Computed values

monoclinic HfO2 in P21/c, Lu on Hf's site next to Ti on Hf's site, charge 0, spin 1/2, about C1 symmetry, nucleus: Hf with 7 O at 2.04 to 2.27 Å, 2.27 Å from the atom with the most spin
functional: PBEsol on HSE06 geometries
remark: hardly checked against measurements for such a metal; the isotropic part lacks core polarization
isotropic hyperfine coupling constant of ¹⁷⁷Hf: -10.2 MHz
axial part (A∥ − A_iso)/2 of the ¹⁷⁷Hf hyperfine tensor: -0.35 MHz